Nb3AsP2 (C2) by GGA-PBEsol -> lowest optical phonon at the zone centre (negative if imaginary) 132.5 cm⁻¹
Mg2SnGeO6 (R3), at 4 GPa by SevenNet-0 (machine-learned potential) -> lowest optical phonon at the zone centre (negative if imaginary) 163.3 cm⁻¹
GaAlSb2 (R3m), -1% biaxial strain in the (0001) plane by GGA-PBEsol -> lowest optical phonon at the zone centre (negative if imaginary) 43.90 cm⁻¹
trigonal WSSe (P3̄m1), uniaxial [112̄0] strain of +1.5%, laterally clamped by PBE+D3(BJ) -> lowest optical phonon at the zone centre (negative if imaginary) 26.53 cm⁻¹, mean electronic relative permittivity 12.39, long-wavelength refractive index (mean over directions) 3.521
orthorhombic B₂Al₃P₂As₃ (Imm2) by revPBE+D3(BJ) -> lowest optical phonon at the zone centre (negative if imaginary) 66.30 cm⁻¹
trigonal AlNO₄ (P3₂21) by GGA-PBEsol -> lowest optical phonon at the zone centre (negative if imaginary) 87.66 cm⁻¹, mean electronic relative permittivity 3.003, long-wavelength refractive index (mean over directions) 1.733, birefringence (extraordinary less ordinary index) 0.029
ZnHfP2 (R3m) by PET-MAD-S 1.6 (machine-learned potential) -> lowest optical phonon at the zone centre (negative if imaginary) 49.75 cm⁻¹
orthorhombic ditantalum pentoxide (Cmmm) by GGA-PBEsol -> lowest optical phonon at the zone centre (negative if imaginary) 10.16 cm⁻¹, mean electronic relative permittivity 5.492, long-wavelength refractive index (mean over directions) 2.344; vs experiment: Ta2O5 (phase not stated): electronic permittivity = 4.84 (from refractive index squared), refractive index = 2.24 (single crystal, at 514.5 nm)
orthorhombic ZrTi₂TaSi₈ (C222) by PET-OMat-S (machine-learned potential) -> lowest optical phonon at the zone centre (negative if imaginary) 107.0 cm⁻¹
tetragonal Mg₂PdAg (P4/mmm), +2.4% isotropic strain within the (110) plane by PET-OMat-S (machine-learned potential) -> lowest optical phonon at the zone centre (negative if imaginary) 79.72 cm⁻¹
orthorhombic Ag₅Cl₃I₂ (Immm) by PET-OMat-S (machine-learned potential) -> lowest optical phonon at the zone centre (negative if imaginary) -28.83 cm⁻¹
tetragonal SrNi₂As₂ (I4/mmm), +3% (001) biaxial strain, out-of-plane dimension fixed by PET-MAD-S 1.6 (machine-learned potential) -> lowest optical phonon at the zone centre (negative if imaginary) -65.71 cm⁻¹
tetragonal K₂TaNbO₆ (P4/mmm) by GGA-PBE (remark: doubtful) -> lowest optical phonon at the zone centre (negative if imaginary) -204.3 cm⁻¹
O3-NaRuO₂, ε_[0001] = -1.5%, uniaxial by PET-OMat-S+D3(BJ) (machine-learned potential) -> lowest optical phonon at the zone centre (negative if imaginary) 186.4 cm⁻¹
Ba2BiTaO6 (Pmm2) by revPBE -> lowest optical phonon at the zone centre (negative if imaginary) -79.40 cm⁻¹
monoclinic GaAl₃N₄ (Pm), +2% (010) biaxial strain, out-of-plane dimension fixed by GGA-PBEsol -> lowest optical phonon at the zone centre (negative if imaginary) 170.3 cm⁻¹, mean electronic relative permittivity 4.974, long-wavelength refractive index (mean over directions) 2.230
orthorhombic Al₂SbPO₈ (P222) by SevenNet-l3i5+D3(BJ) (machine-learned potential) -> lowest optical phonon at the zone centre (negative if imaginary) -48.77 cm⁻¹
rhombohedral La₂FeAlO₆ (R3̄) by CHGNet 0.3.0 (machine-learned potential) -> lowest optical phonon at the zone centre (negative if imaginary) -37.70 cm⁻¹
orthorhombic Sn₂SSe (Pmn2₁) by rVV10 -> lowest optical phonon at the zone centre (negative if imaginary) 31.18 cm⁻¹
wurtzite GaN (P63mc), -1% biaxial strain in the (0001) plane by r²SCAN -> lowest optical phonon at the zone centre (negative if imaginary) 141.3 cm⁻¹
trigonal ScAlN₂ (P3m1), cell parameters taken from InAlN₂ by GGA-PBE -> lowest optical phonon at the zone centre (negative if imaginary) 186.0 cm⁻¹, mean electronic relative permittivity 5.935, long-wavelength refractive index (mean over directions) 2.436, birefringence (extraordinary less ordinary index) -0.023
tetragonal Sc₂CN (P4/mmm) by GGA-PBE -> lowest optical phonon at the zone centre (negative if imaginary) 236.1 cm⁻¹
beta-Ti₃Au (Pm3̄n), +1.6% isotropic strain within the (001) plane by GGA-PBEsol -> lowest optical phonon at the zone centre (negative if imaginary) 102.4 cm⁻¹
Zr3Cu4Pb2 (P-62m) by SevenNet-0 (machine-learned potential) -> lowest optical phonon at the zone centre (negative if imaginary) -48.80 cm⁻¹